Ti2V3C4 (C2/m), (001) surface, 12.7 Å film by r2SCAN meta-GGA => surface energy 2.4 J/m2
bismuth oxysulphide(001) surface (No. 58), slab thickness = 5.7 Å by vdW-DF3-opt1 (remark: doubtful: it includes the strain energy of another functional's geometry) => surface energy 1.0 J/m2
MgPt5Ag2(100) surface (No. 139), slab thickness = 7.9 Å by r2SCAN meta-GGA => surface energy 1.7 J/m2
AgCu5Zn4(110) surface (No. 123), slab thickness = 6.2 Å by r2SCAN+rVV10 (remark: doubtful: the cells may differ in a second way, such as a distortion that only some of them made, so their differences needn't come from the stated change) => surface energy 1.5 J/m2
HgZn2SSe2(100) surface (No. 119), slab thickness = 6.0 Å by SevenNet-l3i5 (machine-learned potential) => surface energy 0.3 J/m2
YBiSe(100) surface (No. 129), slab thickness = 8.4 Å by MACE-MPA-0 (machine-learned potential) => surface energy 0.3 J/m2
aluminum monophosphide(001) surface (No. 136), slab thickness = 7.8 Å by PBEsol+D3(BJ) (remark: doubtful: it includes the strain energy of another functional's geometry) => surface energy 1.2 J/m2
CaHgBr2 (R-3m), (11-20) surface, 10.4 Å film by r2SCAN meta-GGA => surface energy 0.2 J/m2